DFT results

Calculations on OS3Zr2 (Pmc2_1, #26) with GGA-PBEsol (remark: doubtful: the cell and its end members may not have kept one structure) yield an energy of mixing from ZrO2 and ZrS2 in the Pnma structure of 31.27 meV/atom. With r²SCAN, we obtain for O3SZr2 (Pmn2_1, #31) (remark: doubtful: the cell and its end members may not have kept one structure) an energy of mixing from ZrO2 and ZrS2 in the Pnma structure of 144.1 meV/atom.